compound	system	functional	remark	mean initial-state O 1s core-level shift (CLS) in binding energy vs. the same atoms without the defect [eV]
amorphous InGaZnO4	11 O atoms (those within 4 Å of the defect) at an O vacancy (charge +2; the missing O was bonded to 3 In and 1 Zn; nearest metals In at 2.2 Å, Zn at 2.3 Å, In at 2.4 Å, In at 2.6 Å and Ga at 3.1 Å)	r²SCAN	not checked against measurements; a learned potential made the glass; without the cell's charged background, about 0.2 eV higher per unit of positive charge	0.44